We ran HSE06 hybrid DFT on As3 Ga1 In3 Sb1 in Amm2, No. 38 (biaxial ε∥ = +1.2%, (100) plane) and found that its volume is 29.0 Å³ per atom.

We ran DFT (PBEsol) on Cd5 Mg1 Se4 Te2 in P3m1, No. 156 and found that its volume is 29.7 Å³ per atom.

We ran r2SCAN+D3(BJ) on IF3 (iodine trifluoride) in Cmc21, No. 36 (remark: doubtful) and found that its volume is 17.3 Å³ per atom.

When CaNi3Al2 in P6/mmm (at 2 GPa) is calculated with r2SCAN meta-GGA, the change in volume is -1.683 %.

When Cd1 Hg1 Te2 in P3m1, No. 156 is calculated with r2SCAN+SOC (remark: doubtful: it includes the strain energy of another functional's geometry), the formation energy is -0.39 eV per atom.

When Sb1 Te5 in P2/m, No. 10 ((001) in-plane biaxial strain of +3%, no out-of-plane cell relaxation) is calculated with HSEsol, the computed band gap is 0.00 eV.

We ran DFT (PBEsol) on Be5 Zr1 in P6/mmm, No. 191 and found that its formation energy is -0.25 eV per atom.

We ran DFT (PBEsol) on Cs2MgI3Br in Immm and found that its bulk modulus is 15 GPa.

We ran Stillinger-Weber (force field) on Cd2 Hg1 S1 Se3 Zn1 in Pmm2, No. 25 and found that its shear modulus (Hill average) is 29.85 GPa, its Young's modulus (Hill average) is 76.98 GPa, its highest zone-centre vibration of the computed cell is 418.6 cm⁻¹, its energy of mixing from Cd2HgZnSe4 and Cd2HgZnS4 in the Pmm2 structure is 4.171 meV/atom, its Poisson's ratio (Hill average) is 0.289 and its longitudinal speed of sound in a polycrystal is 4.050 km/s.

When WTe3Se8 in R-3m (at 4 GPa) is calculated with rev-vdW-DF2, the volume is 25.3 Å³ per atom.

When N2 Ti3 in R-3c, No. 167 is calculated with HSE12, the density of states within about 0.2 eV of the Fermi level is 0.266 states/eV per atom.

We ran DFT-LDA on Ag1 Cu1 Sc2 Se4 in Cm, No. 8 (at 3 gigapascals) and found that its volume is 19.7 Å³ per atom.

When Al2 As5 B1 Ga1 In1 in Cm, No. 8 (biaxial ε∥ = +3%, (001) plane) is calculated with revPBE0, the computed band gap is 1.95 eV.

We ran HSE06 hybrid DFT on C1 In1 Ti2 in P63/mmc, No. 194 (uniaxially strained by -1.5% along [0001]) and found that its lowest optical phonon at the zone centre (negative if imaginary) is 71.63 cm⁻¹.

We ran PET-MAD-S 1.6 (machine-learned potential) on Ag2 Al1 Ga1 Se6 Zn2 in P1, No. 1 and found that its volume is 24.1 Å³ per atom.

We ran HSE06 hybrid DFT on Na1 Nb1 Se3 in R-3, No. 148 and found that its formation energy is -0.92 eV per atom.

We ran r2SCAN+D3(BJ)-ATM+SOC on Mg5 S1 Se4 in R3m, No. 160 and found that its formation energy is -1.50 eV per atom.

We ran HSE06 hybrid DFT on Au1 Bi1 Cs1 Rb1 in Ama2, No. 40 and found that its bulk modulus is 13 GPa.

When Ba2 La1 O6 Ru1 in P-1, No. 2 (biaxial ε∥ = +0.5%, (100) plane) is calculated with HSE06 hybrid DFT (remark: not the ground state), the lowest optical phonon at the zone centre (negative if imaginary) is 50.44 cm⁻¹.

When Cd1 Mg1 S4 Zn2 in Cm, No. 8 is calculated with DFT (PBEsol) (remark: without LO-TO splitting), the highest zone-center phonon is 351 cm⁻¹.

When Pt2 Sc3 Zn1 in P4/mmm, No. 123 is calculated with r2SCAN meta-GGA, the volume is 17.9 Å³ per atom.

We ran rVV10 on ZnPbSSe in P-6m2 and found that its volume is 23.2 Å³ per atom.

When B2 Ge1 O6 Zn1 in R-3, No. 148 is calculated with rMGGAC (remark: doubtful), the hole mass (harmonic mean over directions) is 1.724 m_e.

When As1 Cs1 P2 Zn4 in P4/mmm, No. 123 is calculated with HSE06 hybrid DFT, the volume is 22.6 Å³ per atom.